r2SCAN ΔSCF on r2SCAN+rVV10 geometries predicts that a surface Ru atom (bonded to O and 9 Ru, and to C and Cr of the adsorbate; 1.0 Å below the adsorbate-free surface's top heavy atom; one of 2 alike) beside reacted Cr(CO)6 (split into C5CrO5 (on Ru) and CO (on Ru)) on (0001) face of ruthenium with 25% of its hcp hollows filled by oxygen in a 2×2 superstructure (0.99 nm⁻² coverage) (remark: its lab check passed, but had no case like this; other products may be lower) has a core-level Ru 3d5/2 binding energy (from the Fermi level, calibrated to one measured line) of 280.06 eV, a core-level Ru 3d5/2 binding-energy shift (relative to the substrate's own line) of 0.07 eV, an initial-state part of the Ru 3d5/2 shift (relative to the substrate's own line) of 0.10 eV and a final-state (screening) part of the Ru 3d5/2 shift (relative to the substrate's own line) of -0.03 eV.